Calculated properties

Task: estimate the r2SCAN-D4//ωB97X-D3(BJ) result for a ligand-transfer intermediate in the gas-phase reaction AlF3 + In(CH3)3 → Al(CH3)F2 + In(CH3)2F (singlet, with both the reactant and the product bonds) (remark: not checked against measurements).
Answer: ΔH_298 with respect to the isolated reactants -144.2 kJ/mol

Q: What does r2SCAN+rVV10//rev-vdW-DF2 give for the reaction SiH3Cl* → SiH2Cl* + H* on Si-terminated PtSi(011) (axes b < a < c) precovered with 15.8 Si per nm² (1.58 nm² cell) (remark: the same calculation in rev-vdW-DF2 missed its lab check on clean surfaces' barriers; the search may have missed a lower arrangement of the layer)?
A: The barrier height from the adsorbed reactant to the transition state is 0.58 eV and the transition-state energy referenced to the vapour-phase reactant is 0.20 eV.

Task: estimate the DFT (r2SCAN) result for a Ga atom (bonded to 4 O; 3.63 Å from the defect) at an O vacancy (charge 0; the missing O was bonded to 2 In and 2 Ga; nearest metals In at 1.7 Å, Ga at 1.7 Å, In at 2.1 Å, Ga at 2.9 Å and Ga at 3.6 Å) in amorphous ternary oxide containing indium and gallium in a mole ratio of 2 to 1 (remark: not checked against measurements; a learned potential made the glass; includes a lasting rearrangement of the glass; with the core hole its sign may differ).
Answer: initial-state gallium 1s core-electron binding energy minus its mean value in the film without defects -0.04 eV and Ga 1s binding energy shift in the initial-state approximation, relative to the same atom without the defect -0.14 eV

Task: estimate the CCSD(T)//ωB97X-D3(BJ) result for the gas-phase protolysis GaF3 + CH3SH → Ga(CH3S)F2 + HF.
Answer: ΔH_rxn at 298 K -19.0 kJ/mol

Task: estimate the r2SCAN+rVV10 result for the band of the umbrella of CH3 bonded to C (mixed with the C-C stretch of CH2 bonded to C and Ru; 4 modes per cell) at the reacting site after the step O-H* + Ru(EtCp)(dmpd) → O-Ru(dmpd)* + EtCpH (dmpd = 2,4-dimethylpentadienyl) on α-cristobalite SiO2(101) with 4.9 single silanols per nm² (1.6 nm² cell) (remark: such values missed their lab check in r2SCAN+rVV10; the product may have lower forms).
Answer: lowest harmonic normal-mode frequency within the band 1381 cm^-1 and highest harmonic frequency in the band 1405 cm^-1

Q: What does DFT (PBEsol) give for Ir migration along the hcp Ru (11-21)[1-100] symmetric tilt GB (remark: the same calculation in r2SCAN missed its lab check)?
A: The migration barrier of the Ir_Ru–V_Ru complex in the [1-100] direction is 1.52 eV and the migration barrier of the Ir_Ru–V_Ru complex in the [11-2-6] direction is 1.53 eV.

Q: What does PBE0-D3(BJ)/SMD//B3LYP-D4 give for the aqueous cleavage of the Si-N bond of SiF3-NHCH3 (a cluster model of SiCN) by F⁻ (3 further explicit waters, etchant at 1 mol/L, associative path) (remark: this method missed its lab check; in ωB97M-V/SMD it lies below a neighboring minimum, so is no barrier from that side)?
A: The G(TS2) − ΣG(isolated reactants) for the Si–O bond-forming step at 25 °C is 21.9 kJ/mol and the Gibbs free energy of TS3 (3 H transfers) relative to the separated reactants at 25 °C is 12.4 kJ/mol.

Task: estimate the transition-state theory with Eckart tunneling on PBE0-D3(BJ)//ωB97X-D3(BJ) result for the gas-phase reaction SiH3N(CH3)2 + CH3CH2OH → SiH2(N(CH3)2)(OCH2CH3) + H2 (remark: the same calculation in ωB97M-V missed its lab check on rates).
Answer: log10 rate constant (cm3 molecule-1 s-1, 100 °C, high-P limit) -29.1, log10 rate constant (cm3 molecule-1 s-1, 200 °C, high-P limit) -26.3, log10 rate constant (cm3 molecule-1 s-1, 300 °C, high-P limit) -24.4 and log10 rate constant (cm3 molecule-1 s-1, 400 °C, high-P limit) -23.1

Q: What does HSE06 on r2SCAN geometries give for a metal with a share of the trapped electrons at interstitial H (charge -1; with two electrons trapped on metals) in amorphous 1:3:2 indium-gallium-zinc oxide (remark: such values missed their lab check; a learned potential made the glass; some sites include a lasting rearrangement of the glass; most sites are probably less stable than at charge +1)?
A: The maximum absolute ⁷¹Ga quadrupolar coupling constant C_Q among 20 sites where that atom is Ga is 43.3 MHz and the ⁷¹Ga NMR C_Q magnitude spread (1σ, 20 sites where that atom is Ga) is 8.3 MHz.

Task: estimate the binary-encounter-Bethe (BEB) theory on G0W0 levels//ωB97X-D3(BJ) result for gaseous SnMe3(dmae) (name: (2-dimethylaminoethoxo)trimethyltin) (remark: not checked against measurements).
Answer: total ionization cross section at an incident electron energy of 10 eV 0.274 Å², total ionization cross section at an incident electron energy of 12 eV 1.44 Å², total ionization cross section at an incident electron energy of 15 eV 4.29 Å², total ionization cross section at an incident electron energy of 20 eV 11.1 Å², total ionization cross section at an incident electron energy of 30 eV 20.8 Å² and total ionization cross section at an incident electron energy of 50 eV 28.5 Å²

Task: estimate the rev-vdW-DF2//r2SCAN+rVV10 result for the reaction CH3* + H* → CH4(g) (recombinative desorption) at two bonded surface atoms (Ga-CH3 and P-H) on otherwise adsorbate-free GaP(110) (lateral cell size 1.25 nm²) (remark: r2SCAN+rVV10 missed its lab check on barriers; a higher saddle may lie on the way).
Answer: barrier height ΔE‡ 1.73 eV and reverse barrier from the adsorbed products 1.81 eV

Task: estimate the r2SCAN + transition-state theory result for an O vacancy in amorphous In-Ga-Zn oxide (In:Ga:Zn = 10:1:1) (177-atom sample no. 1) (remark: a learned potential made the glass; not checked against measurements; a lower path may be missing).
Answer: activation energy of the defect's diffusivity at charge +2, 100 to 400 °C 1.55 eV and common logarithm of the pre-exponential diffusion constant D₀ in cm² s⁻¹, charge state +2, 100 to 400 °C -0.9

Q: What does r2SCAN ΔSCF give for an In atom (neighbours O at 2.11, 2.20, 2.20 and 2.23 Å; H at 1.80 Å; nearest metal In at 3.14 Å; 1.8 Å from the defect) at an O vacancy holding one H (charge +1; as H on metal; the missing O was bonded to 3 In and 1 Zn; nearest metals In at 2.3 Å, In at 2.4 Å, In at 2.4 Å, Zn at 2.7 Å and In at 2.9 Å) in amorphous In-Zn oxide (In:Zn = 2:1) (remark: not checked against measurements; a learned potential made the glass; the structure isn't a minimum in HSE06; includes a lasting rearrangement of the glass; without the cell's charged background, about 0.2 eV higher per unit of positive charge)?
A: The In 3d chemical shift in binding energy, referenced to the average of all In sites in the defect-free film is 0.14 eV.

Task: estimate the DFT (r2SCAN) result for the zinc–sulfur complex (ZnGa–SAs) in CuAu-I ordered GaInAs2 (P-4m2) (ordered model with indium and gallium on alternate (001) planes (actual alloy mostly disordered), defect charge 0) (remark: such values missed their lab check; one k-point can split like atoms by about 0.3 eV).
Answer: As 3d binding-energy shift from the defect-free crystal in the initial-state approximation (average of 2 atoms 3.1 Å from the defect center) -0.25 eV, As 3d binding energy shift relative to defect-free bulk in the initial-state approximation (single atom 3.2 Å from the defect centre) -0.28 eV, As 3d binding-energy shift from the defect-free crystal in the initial-state approximation (average of 2 atoms 4.2 Å from the defect center) 0.06 eV, As 3d binding-energy shift from the defect-free crystal in the initial-state approximation (average of 2 atoms 4.3 Å from the defect center) 0.08 eV and As 3d binding energy shift relative to defect-free bulk in the initial-state approximation (single atom 5.2 Å from the defect centre) 0.06 eV

Task: estimate the ωB97M-V/SMD//B3LYP-D4 result for Si–Si bond scission by aqueous OH⁻ in SiF3-Si(SiH3)(GeH3)2 (SiGe cluster model) (3 additional explicit water molecules, 1 M etchant, associative mechanism) (remark: this method missed its lab check).
Answer: ΔG of the first intermediate (adduct) vs. separated reactants at 25 °C -72.4 kJ/mol, ΔG(separated reactants → TS2) for Si–Si bond cleavage at 25 °C -30.2 kJ/mol, ΔG(IM2) relative to isolated reactants (bond cleaved, new group on central atom, T = 25 °C) -40.5 kJ/mol, Gibbs free energy of intermediate 3 (bond cleaved, new group on the central atom) relative to the separated reactants at 25 °C -26.7 kJ/mol, Gibbs free energy change at 25 °C from the separated reactants to transition state 4 (H-transfer step) -23.1 kJ/mol and G_rel of the product complex (25 °C, reference: infinitely separated reactants) -164.9 kJ/mol

Task: estimate the DFT (PBEsol) result for the vacancy–palladium complex (VTa–PdTa) in θ-TaN (in the lowest-lying minimum on its diffusion path) (remark: a rival form or path lies close; not checked against measurements).
Answer: Ω_rel -2.6 Å3